Computed values

At the r2SCAN+U level, NaVO$_5$As (space group P2$_1$/c, no. 14) shows a cell volume per atom of 12 Å3/atom. At the B3LYP level, W$_8$In$_4$O$_{27}$ (space group Cmm2, no. 35) shows a formation energy from the elements of -2.1 eV/atom. At the r2SCAN level, BaAuGaSe3 (space group Fdd2) shows a magnetic moment per atom of 0.0 μB per atom. According to r2SCAN+U, FeRbSiO$_4$ (space group P2$_1$/c, no. 14) has an elastic shear modulus of 20 GPa and a modulus of elasticity of 52 GPa. At the r2SCAN level, KAg(NO3)F (space group Imm2) shows a density of 3.62 g/cc and a cohesive energy E$_c$ of 3.62 eV/atom. At the r2SCAN+U level, MnCoYO$_5$ (space group C2/c, no. 15) shows a formation energy from the elements of -2.4 eV/atom. At the r2SCAN level, Ge (space group R-3c, no. 167) shows a density of 5.79 g/cc, an energy relative to the most stable decomposition products of 440 meV atom⁻¹, a cohesive energy E$_c$ of 3.44 eV/atom and a DOS(E$_F$) of 0.31 per eV per atom. In the lab, Ge (Fd-3m) shows a cohesive energy of 3.9 eV per atom (sublimation energy). In the lab, Ge (α, Fd-3m) shows a density of 5.32 g/cm³. At the r2SCAN, by a search for non-collinear orders level, Fe$_2$Mg$_8$O$_{11}$ (space group P-1, no. 2) shows a total magnetization from a noncollinear calculation of 0.00 μB per formula unit. At the spin-polarised G0W0@r2SCAN level, delafossite FeCuO$_2$ (space group R-3m, no. 166) (start: r²SCAN) shows an energy separation from the CBM up to the lowest empty d state in one-shot GW on r2SCAN of 0.00 eV. According to PBEsol, Nb$_{11}$Cr$_2$O$_8$ (space group I4/mmm, no. 139) has a formation energy from the elements of -1.5 eV/atom. At the r2SCAN+rVV10 level, MoSe$_3$ (space group P2$_1$, no. 4) shows a density of 5.90 g/cc and a cohesive energy E$_c$ of 4.07 eV/atom. At the r2SCAN+rVV10 level, WZr$_2$Se$_7$ (space group P1, no. 1) shows a theoretical E$_g$ of 0.3 eV. At the r2SCAN level, NbLaO$_3$ (space group Pma2, no. 28) shows a density of 6.56 g/cc and a cohesive energy E$_c$ of 7.01 eV/atom. At the HSE06 level, MnN$_2$H$_4$ (space group P4$_2$/nmc, no. 137) shows a theoretical E$_g$ of 3.2 eV. At the r2SCAN level, SnAlF$_7$ (space group Cmcm, no. 63) (remark: the crystal is unstable) shows a reaction energy for F$_2$ evolution of 4.24 eV per molecule. At the HSE06 with spin-orbit coupling level, SnZnSb$_2$ (space group R3m, no. 160) shows a HSE06 band gap including spin–orbit coupling of 0.00 eV. At the r2SCAN level, the (210) surface of HBO2 (space group Pca21) shows a γ$_{surf}$ of 0.3 J m⁻². According to r2SCAN, Be$_2$WC$_2$ (space group P6$_3$/mmc, no. 194) has a B$_0$ of 290 GPa. According to r2SCAN+DMFT at 600 K with a fixed double counting, paramagnetic, Al$_9$Co$_2$ (space group P2$_1$/c, no. 14) has a band gap of the paramagnetic state from DMFT of 0.0 eV, a correlation-induced mass enhancement calculated with DMFT of 1.07, a largest instantaneous local magnetic moment along one axis from DMFT of 1.25 Bohr magnetons and a largest screened local moment along one axis from paramagnetic DMFT of 0.04 Bohr magnetons. According to r2SCAN+rVV10, GeTeSe$_4$ (space group P1, no. 1) has a cell volume per atom of 31 Å3/atom. According to r2SCAN, Na$_3$ClO$_6$ (space group P-42m, no. 111) has a formation energy from the elements of -0.8 eV/atom. According to r2SCAN, AlHfMn$_2$ (space group Fm-3m, no. 225) has a density of 8.43 g/cc, an energy relative to the most stable decomposition products of 107 meV atom⁻¹, a cohesive energy E$_c$ of 4.30 eV/atom and a DOS(E$_F$) of 0.80 per eV per atom. According to r2SCAN+rVV10, SnZn$_2$SiN$_4$ (space group Pna2$_1$, no. 33) has a density of 5.92 g/cc, an energy relative to the most stable decomposition products of 11 meV atom⁻¹ and a cohesive energy E$_c$ of 4.43 eV/atom. According to r2SCAN+U, Mo$_2$MgO$_5$ (space group Cmcm, no. 63) has a theoretical E$_g$ (direct) of 1.71 eV. At the r2SCAN+rVV10 level, Ni$_3$As$_2$ (space group P-6m2, no. 187) shows a cell volume per atom of 13 Å3/atom. According to SCAN, paraelectric Al$_2$BaO$_4$ has a formation energy from the elements of -3.4 eV/atom. Experimentally, Al2BaO4 (P63) has a formation enthalpy of -2326 kJ/mol. At the r2SCAN level, Pt$_4$Si (space group P-42$_1$c, no. 114) shows a cell volume per atom of 15 Å3/atom. According to r2SCAN, Ag$_2$Se (space group I4/m, no. 87) has a B$_0$ of 18 GPa. At the r2SCAN+U level, BaNiInO4 (space group P2/m) shows a cell volume per atom of 18 Å3/atom. At the HSE06 level, W$_2$Si$_2$O$_7$ (space group C2/m, no. 12) shows a cell volume per atom of 11 Å3/atom. According to PBEsol, the Fe$_2$MnB (201) surface (space group Pnma, no. 62) has a γ$_{surf}$ of 3.3 J m⁻². According to r2SCAN, MnGaSi (space group Imma) has a magnetic moment per atom of 0.0 μB per atom.